We ran PBEsol on LiAgCrO4 in #82 and found that its formation energy from the elements is -1.57 eV atom⁻¹.